Calculated properties

We ran r²SCAN+U on potassium indium uranium bromide (K2InUBr6) [C2/m] and found that its net moment is 0.30 μB/atom.